Calculated properties

BiCl2F in Immm | r²SCAN+rVV10 | electrons per atom (filled shells, Bi 6s) 1.9 | band centre from the valence band top (filled shells, Bi 6s) -8.63 eV | electrons per atom (filled shells, Bi 6p) 1.3 | band centre from the valence band top (filled shells, Bi 6p) -3.65 eV | electrons per atom (filled shells, Cl 3p) 5.4 | band centre from the valence band top (filled shells, Cl 3p) -1.87 eV
Co5SbO8 in C2/c | r²SCAN+U | bulk modulus 165 GPa
C8H4CuN2O4 in Pnma | r²SCAN+rVV10 | magnetic moment 0.00 μB/atom
C2H7N3S in P2_1/c | DFT (r2SCAN) | r2SCAN gap without the coupling 4.12 eV
ScNi2P2 in P-3m1 | DFT (r2SCAN) | formation energy -0.98 eV/atom
Sr2Au3Al in Fmmm | DFT (r2SCAN) | nearest neighbours (Au–Al) 2.51 Å | nearest neighbours (Sr–Au) 3.33 Å
Y6CO5 in C2/m | DFT (r2SCAN) | absorption of a small sphere in water (400 to 700 nm) 64 μm²/μm³ | absorption of a small sphere in water (700 to 1350 nm) 2.3 μm²/μm³
La6BiP2Te3 in C2/m | r²SCAN+rVV10 | permittivity at 633 nm (ε1) 7.2 | permittivity at 633 nm (ε2) 3.6
Ba2Pt3InGa4 in P-4m2 | DFT (r2SCAN) | bulk modulus 82 GPa
RbKMg2P2 in P4mm | r²SCAN+rVV10 | electron effective mass 0.24 m_e
Ba2Pd3Bi5 in Ibam | r²SCAN+rVV10 | theoretical band gap 0.00 eV
Ba3CaY3Te8 in R-3m | r²SCAN+rVV10 | mean Bader charge (Ba) 1.35 e | mean Bader charge (Ca) 1.46 e | mean Bader charge (Y) 1.84 e | mean Bader charge (Te) -1.38 e
Ca2Au3Ga4Sb in P-4m2 | DFT (r2SCAN) | states at Fermi level with spin-orbit coupling 0.31 per eV per atom
MgCr6Ge6 in Amm2 | DFT (r2SCAN) | nearest neighbours (Cr–Cr) 2.54 Å | nearest neighbours (Cr–Ge) 2.55 Å | nearest neighbours (Ge–Ge) 2.66 Å | nearest neighbours (Mg–Ge) 2.78 Å
LaInGeS4 in P2_1 | r²SCAN+rVV10 | distance to the next valence band 0.06 eV
Li2CrTi2S6 in C2/m | DFT (r2SCAN) | formation energy -1.47 eV/atom